{"formula": "ilmenite-type ZnGeO3", "sg": "R-3", "xc": "HSE06", "remark": "doubtful: it includes the strain energy of another functional's geometry", "formation energy [eV per atom]": -1.68}
{"formula": "Hf3NbC2N2", "sg": "P4/mmm", "xc": "PET-OMat-S (machine-learned potential)", "formation energy [eV per atom]": -1.31}
{"formula": "La2AgAl7", "sg": "P4mm", "xc": "vdW-DF-C09", "formation energy [eV per atom]": -0.40}
{"formula": "SrAl2SnSi", "sg": "I4mm", "xc": "PET-OMAD-S (machine-learned potential)", "remark": "doubtful: it relaxed to a cell whose proportions differ from the given one's by over 8%", "formation energy [eV per atom]": -0.26}
{"formula": "BaSr3Cu2O4Se2", "sg": "I4mm", "xc": "LDA", "remark": "doubtful: it includes the strain energy of another functional's geometry", "formation energy [eV per atom]": -2.19}
{"formula": "Cu2CdGeS2Te2", "sg": "Fmm2", "xc": "LDA", "remark": "doubtful: it includes the strain energy of another functional's geometry", "formation energy [eV per atom]": -0.20}
{"formula": "Ca2AlVO6", "sg": "Fm-3m", "xc": "LDA", "remark": "doubtful: it includes the strain energy of another functional's geometry", "formation energy [eV per atom]": -3.20}
{"formula": "orthorhombic InS", "xc": "PBEsol", "formation energy [eV per atom]": -0.53, "expt.": "formation enthalpy -138.1 kJ/mol, or -0.7157 eV/atom (298.15 K)"}
{"formula": "Na2MgGeTe4", "sg": "I-42m", "xc": "LDA", "remark": "doubtful: it includes the strain energy of another functional's geometry", "formation energy [eV per atom]": -0.56}
{"formula": "CaPtAu2", "sg": "P4/mmm", "xc": "optPBE-vdW", "formation energy [eV per atom]": -0.63}
{"formula": "Mg2BeHgZn2Te6", "sg": "C2", "xc": "LDA", "remark": "doubtful: it includes the strain energy of another functional's geometry", "formation energy [eV per atom]": -0.46}
{"formula": "Sc3Co6In2Ga", "sg": "C2/m", "xc": "AM05", "remark": "doubtful: it includes the strain energy of another functional's geometry", "formation energy [eV per atom]": -0.28}
{"formula": "Li2YO6I", "sg": "R-3", "xc": "WC", "remark": "doubtful: it includes the strain energy of another functional's geometry", "formation energy [eV per atom]": -1.76}
{"formula": "Hg3ZnS2Te2", "sg": "Amm2", "xc": "r2SCAN+D3(BJ)-ATM", "formation energy [eV per atom]": -0.30}
{"formula": "KRb3Sr4Bi2As2", "sg": "Imm2", "xc": "r²SCAN", "formation energy [eV per atom]": -0.91}
{"formula": "Li2SnGeTe4", "sg": "Fmm2", "xc": "SCAN+rVV10", "remark": "doubtful: it includes the strain energy of another functional's geometry", "formation energy [eV per atom]": -0.45}
{"formula": "Ti8CO", "sg": "Fm-3m", "xc": "WC", "formation energy [eV per atom]": -0.80}
{"formula": "Tl2PdHgBr6", "sg": "C2/m", "xc": "PBEsol", "formation energy [eV per atom]": -0.68}
{"formula": "WTa5C6", "sg": "C222", "xc": "r2SCAN+SOC", "formation energy [eV per atom]": -0.13}
{"formula": "InAl3N3As", "sg": "Pm", "xc": "PBEsol", "formation energy [eV per atom]": -0.68}
{"formula": "ordered Ba0.2Ca0.8O", "sg": "C2/m", "xc": "SevenNet-0 (machine-learned potential)", "formation energy [eV per atom]": -2.83}
{"formula": "LaYSeTe", "sg": "R3m", "xc": "PET-MAD-S 1.6 (machine-learned potential)", "formation energy [eV per atom]": -1.93}
{"formula": "Y2AsN", "sg": "P4/mmm", "xc": "RPA@r2SCAN", "remark": "doubtful: it includes the strain energy of another functional's geometry", "formation energy [eV per atom]": -1.34}
{"formula": "HfPt2", "sg": "I4/mmm", "xc": "r²SCAN", "formation energy [eV per atom]": -1.11}